Simulation summary

According to HSE06+D3(BJ), a neutral sulfur-site vacancy (site 3 of 3) in TiSn3S6Se2 [P-3m1] (36-atom supercell, elemental reference states) (remark: doubtful: it includes the strain energy of another functional's geometry) has a defect formation energy of 1.85 eV.

According to SCAN+rVV10, BaRhAl6 [P4/mmm] has a density of states within about 0.4 eV of the Fermi level of 0.362 states/eV per atom.

According to HSE06, substitutional phosphorus on the sulfur site (site 1 of 8) in BeCdZn2S4 (beryllium cadmium zinc sulfide) [Cm] (1/16 substitution) has a theoretical gap between filled and empty levels of 0.000 eV.

According to LDA, CrAg3Se4 (chromium silver selenide) [P-43m] (remark: doubtful: it includes the strain energy of another functional's geometry) has an energy of formation of -0.02 eV per atom.

At the r2SCAN level, LaPd2GaGe [P4/nmm] shows a density of states within about 0.4 eV of the Fermi level of 0.635 states/eV per atom.

According to r2SCAN+D3(BJ)-ATM, ordered InP0.8Sb0.2 (010) [Cm] (6.4 Å thick film) has an ionization potential of 5.24 eV.

At the r2SCAN+D4 level, a neutral fluorine-site vacancy (next to 1 Al) in Na2MgAlF7 (sodium magnesium aluminum fluoride) [Imma] (simulation box of 44 atoms) shows a theoretical widest gap near the Fermi level of 5.635 eV and a theoretical gap between filled and empty levels of 1.170 eV.

According to r2SCAN+D3(BJ), a sheet of InAlS3 [Cmc21] (1 layer) has an energy of formation of -1.05 eV per atom.

At the PBEsol level, Li2AlGaTe2Se2 [P1] shows a volume of 26.1 Å³ per atom.

According to r2SCAN, substitutional tin on the molybdenum site in ZrNbMoN3 (zirconium niobium molybdenum nitride) [P-3m1] (1/8 substitution) has a density of states within about 0.4 eV of the Fermi level of 0.382 states/eV per atom.

At the LDA level, a neutral arsenic-site vacancy (site 1 of 5) in Ga6Al2P3As5 [Pm] (32-atom supercell, elemental reference states) (remark: doubtful: it includes the strain energy of another functional's geometry) shows a defect formation energy of 3.30 eV.

At the HSE12 level, neutral antisite copper on the indium sublattice in intermetallic Cu2In [Cmcm] (simulation box of 36 atoms) shows a density of states within about 0.4 eV of the Fermi level of 0.214 states/eV per atom.

According to r2SCAN, Ti3GaC (titanium gallium carbide) [C2/m] has a shortest distance between two atoms of 2.099 Å.

At the rev-vdW-DF2 level, substitutional chlorine on the selenium site (site 1 of 4) in 4H-niobium(IV) selenide [P-6m2] (1/24 substitution) shows a density of states within about 0.4 eV of the Fermi level of 0.728 states/eV per atom.

At the LDA level, a two-dimensional (2D) nanosheet of NbW2S5Te [Cm] (1 monolayer) shows a density of states within about 0.2 eV of the Fermi level of 0.373 states/eV per atom.

At the PET-OMAD-S (machine-learned potential) level, intermetallic Pt8Ag [I4/mmm] shows an energy of formation of 0.06 eV per atom.

According to LDA, a (001)-oriented film of HfTaSi (hafnium tantalum silicide) (thickness: approx. 7 Å, indexing: ordered cell, substitution: Zr for outermost Hf) has a work function of 3.46 eV.

At the r2SCAN level, Na5RuO4 (sodium ruthenium oxide) [C2/m] shows a volume of 14.2 Å³ per atom.

According to r2SCAN, Ni3CuO (nickel copper oxide) [Pm-3m] has a lattice constant a of 3.734 Å.

At the mBEEF level, a neutral zirconium-site vacancy (next to 12 Cr and 4 Zr) in intermetallic Zr3Cr8Al [P3m1] (simulation box of 36 atoms) shows a density of states within about 0.4 eV of the Fermi level of 1.087 states/eV per atom.

At the PBEsol level, the (110) surface of Sr2Sn2Bi [Cmmm] (8.7 Å film) shows a surface energy of 0.61 J/m².

According to PET-OMAD-S (machine-learned potential), intermetallic La4Au3Pb [Pmm2] has a volume of 28.3 Å³ per atom.

According to rev-vdW-DF2, Nowotny–Juza lithium zinc arsenide (110) (16.6 Å thick film) (remark: doubtful: it includes the strain energy of another functional's geometry) has a surface energy of 0.65 J/m².

At the PET-OMat-S (machine-learned potential) level, K substituting for Rb in Rb2ZrBr6 [I4/m] (1 in 8) shows a substitution energy of 0.14 eV.

According to r2SCAN, CdHg2Se3 (cadmium mercury selenide) [Cc] has a volume of 29.4 Å³ per atom.

According to r2SCAN, Pd2Te3 (palladium telluride) [R-3m] has a density of states within about 0.2 eV of the Fermi level of 0.397 states/eV per atom.

At the sX-LDA level, a (100)-oriented surface of BeCu2Br4 (beryllium copper bromide) [I-42m] (8.4 Å thick film) shows a theoretical band gap of 4.40 eV.

At the TPSS level, a two-dimensional (2D) nanosheet of platinum disulphide [Pbca] (2 monolayers) shows an electron affinity of 3.76 eV.

According to r2SCAN+D3(BJ)-ATM, Ti2ZnN MAX phase has a theoretical band gap of 0.00 eV.

According to HSEsol, intermetallic Hf2TaIr (110) [P4/mmm] (9.2 Å thick film) has a work function of 4.38 eV.

According to v2-sregTM, a neutral Zr vacancy (site 4 of 4) in Zr4NbCN4 [R3m] (30-atom cell) has a density of states within about 0.4 eV of the Fermi level of 0.266 states/eV per atom.

At the r2SCAN+rVV10 level, double perovskite La2NiPtO6 (010) (5.7 Å thick film) shows a largest spin moment on one atom of 0.796 μB.